DFT results

Q: What does HISS give for AlTa₂Zr₃C₂(112̄0) surface (P3m1) (slab thickness = 6.3 Å)?
A: The DOS within ~0.2 eV of E_F is 0.459 states/eV per atom.

Q: What does r2SCAN give for a slab cut parallel to the (110) plane of MnTa (t ≈ 13 Å, outermost Mn atoms replaced with Co)?
A: The work function φ is 4.43 eV.

Q: What does HSE06 give for neutral Zr_Sb (5-fold site) in PdZr₂Sb₃ (P4̄m2) (24-atom simulation cell)?
A: The DOS within ~0.4 eV of E_F is 0.456 states/eV per atom.

Task: estimate the r2SCAN result for the (010) surface of RbH2OF (Pnma) (6.2 Å film).
Answer: calculated band gap 5.91 eV

Task: estimate the r2SCAN+SOC result for neutral Ti_In in InPdTiMg (P4mm) (32-atom simulation cell, with respect to the elemental phases) (remark: doubtful: it includes the strain energy of another functional's geometry).
Answer: formation energy 0.28 eV

Task: estimate the MACE-MPA-0 (machine-learned potential) result for Pt_Ru (13-fold site) in Ru₃MoSi₂ (P4/mmm) (1-in-12 replacement).
Answer: substitutional energy -0.03 eV

Q: What does HSE06 give for the (001) surface of IrPt (I41/amd) (3.9 Å film) (remark: doubtful)?
A: The DOS within ~0.2 eV of E_F is 0.837 states/eV per atom.

Q: What does HSE12 give for BiKSTe(112̄0) surface (R3m) (slab thickness = 6.4 Å)?
A: The electron affinity (EA) is 3.04 eV.